{"formula": "a-SiO2 functionalized with OH at 4.1 groups/nm²", "case": "surface O atom (bonded to Si, and to Mo of the adsorbate; accepting an H bond from O; 0.6 Å below the adsorbate-free surface's top heavy atom) beside the adsorbed product of the step O-H* + O-Mo(NtBu)2(NMe2)* → (O)2Mo(NtBu)2* + HNMe2 (earlier: Mo(NtBu)2(NMe2)2 binds at O-H and loses NMe2 as HNMe2), at a coverage of 0.69/nm²", "xc": "r2SCAN+rVV10", "remark": "one small patch, and a learned potential made the glass; the surface is metastable, as it has a lower form; the product may have lower forms", "d(O–Si) [Å]": 1.62, "r(O_surf–Mo_ads) [Å]": 1.98, "d(H···A) of the H-bond accepted from O [Å]": 1.98}